compound, case, theory, remark, elastic constant C44 [GPa], elastic constant C55 [GPa], elastic constant C66 [GPa]
polar o-HfO2 co-doped on the cation sublattice with Al (6.25%) and Ta (6.25%), "single-domain (001) epitaxial film at -2% in-plane biaxial strain, single Hf28Al2Ta2O64 SQS, 1 ∥ long axis, 3 ∥ polarization defined relative to the fluorite phase", DFT (LDA), not checked against measurements, 95, 100, 125